Computed values

Crystal	Space group	System	Theory	Remark	Result
Hf3ZrO8	P-4m2	-	LDA	doubtful	hole mass (harmonic mean over directions) 1.154 m_e
AlScGaN3	I4mm	-	PBEsol	-	hole mass (harmonic mean over directions) 0.312 m_e
CsCl-type cesium bromide	-	P = 2 GPa	PBEsol+D3	-	hole mass (harmonic mean over directions) 0.871 m_e
Mg₂Zn₂S₃Se	P3m1	+2.4% (10-10) biaxial strain, out-of-plane dimension fixed	PBEsol	-	hole mass (harmonic mean over directions) 0.567 m_e; energy relative to the unstrained cell 9.568 meV/atom; mean in-plane stress, positive in tension 3.140 GPa
K2NaYF6	Fm-3m	-	r2SCAN	doubtful	hole mass (harmonic mean over directions) 4.394 m_e
Hf2ZrSiO8	I-4m2	-0.75% biaxial strain in the (001) plane	PBEsol	-	hole mass (harmonic mean over directions) 2.689 m_e; energy relative to the unstrained cell 1.671 meV/atom; mean in-plane stress, positive in tension -2.789 GPa
Li₂TaNbO₆	R3	+2% (0001) biaxial strain, out-of-plane dimension fixed	PBEsol	-	hole mass (harmonic mean over directions) 1.991 m_e; energy relative to the unstrained cell 5.968 meV/atom; mean in-plane stress, positive in tension 4.867 GPa
Pb₃ZrTi₂O₉	Pm	(001) biaxial strain, ε = +1.5%	revPBE	-	hole mass (harmonic mean over directions) 0.572 m_e
Ge₃Si₇	Cm	under uniaxial strain of -0.8% in the [010] direction	PBE	-	hole mass (harmonic mean over directions) 0.174 m_e; energy relative to the unstrained cell 0.607 meV/atom; uniaxial stress, positive in tension -1.161 GPa
Sn₂CO₆	C222	-	PBEsol	doubtful	hole mass (harmonic mean over directions) 4.808 m_e
GaAlAsSb	Pmm2	at the lattice parameters of GaAlPSb	PBEsol	doubtful: the gap is so narrow that the bands may be inverted	hole mass (harmonic mean over directions) 0.131 m_e
CdInS2Cl	P2/m	-	WC	-	hole mass (harmonic mean over directions) 1.039 m_e